Calculated properties

When the gas-phase protonolysis TS for HfCl4 + (CH3)2NNH2 → Hf(CH3N(CH3)NH)Cl3 + HCl (singlet reaction channel) is calculated with ωB97X-D3(BJ), the forming H–Cl bond length is 1.34 Å and the Mayer's bond order for the nascent hydrogen-chlorine bond is 0.83. We ran ωB97X-D3(BJ) on the reactant complex of the gas-phase protolysis Rh(CH3O)2Cl + CH3OH → Rh(CH3O)3 + HCl (singlet) and found that its hydrogen–chlorine distance for the bond that the reaction forms is 3.53 Å and its MBO(H–Cl) for the bond formed during the reaction is 0.00. We ran ωB97X-D3(BJ) on the transition state of the gas-phase protolysis Al(CH3)2Cl + PH3 → Al(CH3)2(PH2) + HCl (singlet path) and found that its forming H–Cl bond length is 1.43 Å and its Mayer's bond order for the nascent hydrogen-chlorine bond is 0.63. When the reactant complex of the gas-phase protolysis MoCl4 + PH3 → Mo(PH2)Cl3 + HCl (triplet) is calculated with ωB97X-D3(BJ), the hydrogen–chlorine distance for the bond that the reaction forms is 3.44 Å and the MBO(H–Cl) for the bond formed during the reaction is 0.00. We ran ωB97X-D3(BJ) on the transition state of the gas-phase protolysis Rh(OH)2Cl + H2O → Rh(OH)3 + HCl (singlet path) and found that its forming H–Cl bond length is 1.41 Å and its Mayer's bond order for the nascent hydrogen-chlorine bond is 0.71. When the transition state of the gas-phase protolysis ReCl5 + CH3OH → Re(CH3O)Cl4 + HCl (triplet path) is calculated with ωB97X-D3(BJ), the forming H–Cl bond length is 1.44 Å and the Mayer's bond order for the nascent hydrogen-chlorine bond is 0.68. We ran ωB97X-D3(BJ) on the gas-phase addition Ta((CH3)3CN)(N(CH3)2)3 + HCl → Ta((CH3)3CNH)(N(CH3)2)3Cl and found that its r(H···Cl) in the product (cleaved bond) is 2.53 Å, its Mayer's bond order for the ruptured hydrogen-chlorine bond in the reaction product is 0.00, its r(Ta–Cl) for the bond formed in the product is 2.48 Å, its Mayer bond order of the product's new tantalum–chlorine bond is 0.87, its r(H–N) for the bond formed in the product is 1.01 Å and its Mayer bond order of the product's new hydrogen–nitrogen bond is 0.91. When the transition state of the gas-phase silylation PtCl2(CO)2 + SiHCl3 → Pt(SiCl3)Cl(CO)2 + HCl (singlet path, step 1 of 2) is calculated with ωB97X-D3(BJ), the hydrogen–chlorine distance for the bond that the reaction forms is 2.83 Å and the MBO(H–Cl) for the bond formed during the reaction is 0.00.